PET-OMAD-S (machine-learned potential) gives neutral $\mathrm{V_{La}}$ (site 1 of 2) in tetragonal La$_8$Sb$_5$Te (space group I-4) (28-atom simulation cell, with respect to the elemental phases) a defect formation enthalpy ΔH$_f$ of 1.67 eV.
r²SCAN predicts that the (100) surface of LaNi9In2 (space group P4/mbm) (12.3 Å film) has a computed energy band gap of 0.00 eV.
r²SCAN+rVV10 gives ScGeSbTe4 (space group Cm) a m$_e$* of 0.32 m0.
SG4 predicts that $\mathrm{Cu_{Mg}}$ (site 1 of 5) in hexagonal Mg$_{15}$Y (space group P-6m2) (1/45 substitution) has a substitution energy of 0.47 eV.
OFR2 gives neutral $\mathrm{Cu_{i}}$ in monoclinic Sc$_5$Cu$_2$ (space group C2/c) (28-site supercell, μ_Cu at the Cu-rich limit) (remark: doubtful: it includes the strain energy of another functional's geometry) a defect formation enthalpy ΔH$_f$ of -0.02 eV.
HSE06 gives orthorhombic NbCo$_2$Ni$_2$Ag (space group Imm2) a computed energy band gap of 0.00 eV.
r²SCAN+SOC gives the (11-20) surface of La3GeS2 (space group P-3m1) (8.5 Å film) a work function Φ of 2.84 eV.
r²SCAN+SOC predicts that monoclinic MgAg$_3$ZnGa (100) (space group P2$_1$/m) (7.4 Å thick layer) (remark: doubtful) has a density of states within about 0.2 eV of the Fermi energy of 0.380 states/eV per atom.
r²SCAN+rVV10 predicts that orthorhombic Ti$_6$RuCu$_5$ (space group Cmm2) has an enthalpy of formation of -0.16 eV per atom.
mBEEF predicts that cubic Sr$_8$N$_4$O (001) (space group F-43m) (5.4 Å thick layer) (remark: doubtful: it includes the strain energy of another functional's geometry) has a surface formation energy of 0.39 J/m2.
r²SCAN gives a neutral Hf vacancy (next to 6 C) in Hf2Ta2C3N (space group Pmmm) (32-atom cell, from the pure elements) a defect formation enthalpy ΔH$_f$ of 5.71 eV.
HSEsol+SOC gives orthorhombic Sr$_2$BeP$_2$ (100) (space group Cmc2$_1$) (7.9 Å thick layer) a CBM depth below vacuum of 2.75 eV.
GAM predicts that monoclinic CsAuC$_2$ (space group C2/m) has a cell volume per atom of 31.0 A^3/atom.
MACE-MPA-0 (machine-learned potential) predicts that Y4Cu3AgSe8 (space group P3m1) has an elastic-constant Debye temperature T$_D$ of 236.6 K.
GGA-PBEsol gives rhombohedral Mg$_3$TiRh$_4$ (11-20) (space group R-3m) (10.9 Å thick layer) a surface formation energy of 1.87 J/m2.
GGA-PBEsol predicts that $\mathrm{Co_{Pt}}$ (site 3 of 4) in tetragonal Pt$_9$AlSn$_2$ (space group P4/mmm) (1/36 substitution) has a density of states within about 0.4 eV of the Fermi energy of 0.445 states/eV per atom, an electron spin polarization in an energy window around E$_F$ of -10.45 %, a total magnetic moment per cell of 1.674 μ_B and a largest local spin magnetic moment μ$_{spin}$ of 1.248 μ_B.